Simulation summary

When the neutral Mo vacancy (site 3 of 4) in W<sub>2</sub>Mo<sub>7</sub>Pt<sub>3</sub> in Pm (relative to the pure elements, supercell of 24 atoms) is calculated with HSE (remark: doubtful: it includes the strain energy of another functional's geometry), the formation energy is 2.6 eV.